DFT results

[HSE06] C₁₇H₁₄O₄ [P-1]: calculated VBM–CBM gap = 2.61 eV
[r2SCAN] Yb₃Ni₁₃B₂ [P6/mmm]: per-atom electron population of the occupied B(2p) states = 2.6, mean energy of the filled boron 2p states measured from the Fermi level = -4.47 eV
[r2SCAN+rVV10] LaIn₂Sb₂ [Cmcm]: CIELAB lightness = 83, redness (a*) = 0.00, b* value = -1, CIELAB chroma C* = 1
[r2SCAN+U+rVV10] CsTlCoBr₄ [P2₁/m]: mean atomic volume = 33.9 Å³/atom
[r2SCAN with spin–orbit coupling] BI₃ [P6₃/m]: Eg (r2SCAN+SOC) = 2.77 eV
[r2SCAN] AuRhSnSe₃ [Cmcm]: G = 19.9 GPa, elastic modulus = 54.6 GPa, lateral contraction ratio ν = 0.37, D_calc = 7.89 g/cc, bulk modulus = 69.2 GPa, Ranganathan–Ostoja-Starzewski anisotropy index = 1.7
[r2SCAN+rVV10] GdSeBr [Pmmn]: hole effective mass along the b axis = 0.26 m₀, mh* along a = 1.1 m₀
[r2SCAN] Ba₃Al₁₀GeO₂₀ [C2/m]: principal component of the electric field gradient at the germanium site = -5.02 ×10²¹ V/m², asymmetry parameter η of the Ge EFG tensor = 0.22, magnitude of the Ge quadrupole coupling constant = 23.8 MHz, highest nuclear quadrupole resonance frequency of germanium = 3.95 MHz
[r2SCAN+U] CaYFe₂O₆ [Pmn2₁]: G = 83.5 GPa, elastic modulus = 215 GPa, lateral contraction ratio ν = 0.29, D_calc = 5.05 g/cc, bulk modulus = 168 GPa, Ranganathan–Ostoja-Starzewski anisotropy index = 0.17
[r2SCAN] GaNbS2 [P-6m2]: enthalpy of formation = -0.91 eV atom⁻¹
[r2SCAN] Mn₃FeTe₆ [R3]: elastic stiffness C15 = 0.3 GPa
[r2SCAN] Zr4CuInC2 [P-6m2]: wavelength of the dip in R(λ) = 570 nm, dip reflectivity R_dip = 38 %